## Si(111) slab with a single H atom adsorbed on every top-layer atom, band of the Si-H stretch of SiH bonded to three Si (the higher in wavenumber of 2 such; 3 modes per cell) at the reacting site after the step Si-H* + SiMe3(NMe2) → Si-SiMe3* + HNMe2, 1.2 nm² cell
DFT (PBEsol) results
remark: not checked against measurements; the product may have lower forms
per-cell infrared absorption intensity for light polarized normal to the surface: 21 km/mol

## the aqueous cleavage of the Si-N bond of Si(NH2)2F-NHSiH3 (a cluster model of silicon nitride) by H3PO4, 6 further explicit waters, etchant at 1 mol/L, associative path
ωB97M-V/C-PCM//B3LYP-D4 results
remark: this method missed its lab check
Gibbs free energy of the third intermediate (adduct) relative to the separated reactants at 25 °C: -46.3 kJ mol⁻¹
ΔG(TS4) vs. separated reactants (H transfer, 25 °C): -48.0 kJ mol⁻¹
ΔG(INT4) vs. separated reactants (adduct, 25 °C): -56.3 kJ mol⁻¹
ΔG of the fifth intermediate (adduct) vs. separated reactants at 25 °C: -107.2 kJ mol⁻¹
ΔG(isolated reactants → TS6) at 25 °C with the Si-N bond breaking in TS6: -77.5 kJ mol⁻¹
relative Gibbs energy of the post-reaction complex (25 °C, separated reactants as zero): -89.9 kJ mol⁻¹

## amorphous phase of In-Ga-Zn-O with 3:1:1 cation stoichiometry, hydroxyl's O at interstitial H (charge +1)
LAK ΔSCF on r2SCAN geometries results
remark: a learned potential made the glass; without the cell's charged background, about 0.2 eV higher per unit of positive charge; some sites include a lasting rearrangement of the glass
mean shift in O 1s core-electron binding energy (ΔCEBE) across 16 sites, measured from the oxygen average in the defect-free film: 1.75 eV
O 1s core-level shift (CLS) from the mean O 1s BE of the defect-free film, minimum across 16 sites: 0.75 eV
O 1s core-level shift (CLS) from the mean O 1s BE of the defect-free film, maximum across 16 sites: 2.19 eV

## Cu (Fm-3m), Al-O pair (Al on Cu's site and interstitial O), 108-site supercell
r2SCAN meta-GGA results
remark: not checked against measurements; only an order of magnitude, with no vibrational entropy
common logarithm of the equilibrium pair formation constant at 100 °C (pairs over the product of unbound solutes, each normalised per host atom, at infinite dilution): 9.7
common logarithm of the equilibrium pair formation constant at 400 °C (pairs over the product of unbound solutes, each normalised per host atom, at infinite dilution): 5.7

## gas-phase reaction SnH → Sn + H
a collision-limit estimate on ωB97M(2)//PBE0-D3(BJ) results
remark: not checked against measurements; spin-orbit coupling is treated only roughly
maximum possible log10 k∞ at 200 °C, k∞ in s⁻¹: -11.5
maximum possible log10 k∞ at 300 °C, k∞ in s⁻¹: -7.0
maximum possible log10 k∞ at 400 °C, k∞ in s⁻¹: -3.8

## MgCp2 adsorbed on Si0.5Ge0.5(100)-(2×1), with one Cl on each dimer atom, coverage 0.82 per nm², intact
r2SCAN+rVV10 results
remark: not checked against measurements; one random arrangement of the alloy; at best metastable, as a reacted form is lower in r2SCAN+rVV10
adsorbate binding energy E_b (more negative = stronger binding): -0.50 eV

## Mo (Im-3m), free-standing 0.63 nm thick (100) film, 4 atomic layers, with 10.1 H atoms/nm² adsorbed in an ordered layer on the top face, 300 K, current along [001]
RPBE on rescaled r2SCAN geometries results
remark: not checked against measurements
ballistic electrical conductance per unit transverse length: 9.02 G₀/nm
G_ballistic/A: 1.10 ×10¹⁵ S/m²
Sharvin conductance per unit area relative to the bulk value: 0.883
ratio of electrical conductivity to that of the bulk for a common constant relaxation time: 0.523

## reaction SiClI3* → SiClI2* + I* on Si-terminated ZrSi2(021) (axes c < a < b)
harmonic transition-state theory on r2SCAN+rVV10//rev-vdW-DF2 results
remark: the same calculation in rev-vdW-DF2 missed its lab check on barriers; the path may rise further; only an estimate, as no saddle converged
log10 of the forward rate coefficient in s⁻¹ at 200 °C: 13.0
log10 of the forward rate coefficient in s⁻¹ at 300 °C: 12.9
log10 of the forward rate coefficient in s⁻¹ at 400 °C: 12.7
log10 k_b (s⁻¹ per site, unit coverages) at 300 °C: -5.0
log10 of the reactive sticking probability at 300 °C: 0.0